## orthorhombic Ir₄MnMo₃ (Cmmm), on the lattice of V3MnIr4
PBEsol results
total magnetic moment per atom: 0.16 μB per atom

## monoclinic NiO₈V₃ (Cm)
r²SCAN results
total magnetic moment per atom: 0.25 μB per atom

## tetragonal CeGe₃Ir (I4mm)
LDA results
total magnetic moment per atom: 0.08 μB per atom

## monoclinic CoMn₂O₄S₂ (Cm)
rev-vdW-DF2 results
total magnetic moment per atom: 0.57 μB per atom

## monoclinic CoCu₅ (P2/m)
LDA results
total magnetic moment per atom: 0.19 μB per atom

## orthorhombic BaEr₂O₅Pd (Immm)
HSEsol results
total magnetic moment per atom: 0.80 μB per atom

## orthorhombic Fe₂GeMnSi (Pmma)
HSE06 results
total magnetic moment per atom: 1.70 μB per atom

## tetragonal FeSn₅ (I4/mcm)
r²SCAN results
total magnetic moment per atom: 0.40 μB per atom